Computed values

| Formula | Symmetry | Theory | Remark | Formation energy per atom [eV per atom] | expt. |
|---|---|---|---|---|---|
| Mg<sub>2</sub>Na<sub>2</sub>CO | R3m | r2SCAN | doubtful: it includes the strain energy of another functional's geometry | -0.32 | - |
| Ga<sub>4</sub>C | R-3m | MACE-MPA-0 (machine-learned potential) | - | 0.37 | - |
| Cd3In2O6 | R3m | PBEsol | - | -1.28 | - |
| GeC<sub>11</sub> | P-6m2 | LDA | doubtful: it includes the strain energy of another functional's geometry | 0.94 | - |
| HfIn<sub>4</sub>GeSi<sub>2</sub>O<sub>14</sub> | Cm | MACE-MPA-0 (machine-learned potential) | - | -2.31 | - |
| ordered Sn<sub>0.5</sub>Ge<sub>0.25</sub>Si<sub>0.25</sub> | P3m1 | PBE | - | 0.15 | - |
| CdPt<sub>2</sub>YP | P4/nmm | r2SCAN | - | -0.71 | - |
| praseodymium(III) oxide | P6/mmm | MACE-MPA-0 (machine-learned potential) | - | -3.29 | Pr2O3 (phase not stated): formation enthalpy = -1860 kJ/mol (298 K) |
| Al<sub>3</sub>In<sub>3</sub>Au<sub>2</sub>Co<sub>2</sub> | Pm | PBE | - | -0.18 | - |
| hexagonal barium titanium sulfide | P6<sub>3</sub>/mmc | PBEsol | doubtful: it includes the strain energy of another functional's geometry | -1.74 | - |
| tin dioxide | P3<sub>2</sub>21 | PBE | - | -1.25 | SnO2 (rutile, P42/mnm): formation enthalpy = -138.8 kcal/mol |
| Si3CGe2 | Cm | PBEsol | - | 0.27 | - |
| Mn<sub>5</sub>Sm<sub>2</sub>Si<sub>8</sub> | P-3m1 | PBE | - | -0.39 | - |
| NiRu<sub>2</sub>Si<sub>6</sub> | Immm | PBE | - | -0.35 | - |
| ZnSnGe<sub>2</sub>N<sub>4</sub> | Cm | PET-MAD-S 1.6 (machine-learned potential) | - | 0.05 | - |
| GeScSbSe<sub>4</sub> | I-4m2 | PET-OMat-S (machine-learned potential) | - | -0.66 | - |
| Al<sub>3</sub>As<sub>2</sub>Sb | Cm | r2SCAN+D4 | doubtful: it includes the strain energy of another functional's geometry | -0.45 | - |
| MgSn<sub>2</sub>Cd<sub>3</sub>O<sub>6</sub> | P4mm | rVV10 | - | -1.23 | - |
| SnHfO<sub>4</sub> | P-4m2 | r2SCAN+rVV10 | doubtful: it includes the strain energy of another functional's geometry | -2.90 | - |
| SnZnLi<sub>2</sub>S<sub>4</sub> | Pmn2<sub>1</sub> | PBE | - | -0.91 | - |
| SnKH<sub>3</sub> | Pm-3m | PBEsol | - | 0.04 | - |
| Bi<sub>2</sub>Sb<sub>2</sub>S<sub>3</sub>Te<sub>3</sub> | R3m | LDA | - | -0.28 | - |
| NiPtCo<sub>2</sub>Si<sub>4</sub> | Pm | PET-OMat-S (machine-learned potential) | - | -0.56 | - |
| BiLi<sub>6</sub>NaO<sub>6</sub> | R-3m | revPBE+D3(BJ) | doubtful: it includes the strain energy of another functional's geometry | -1.73 | - |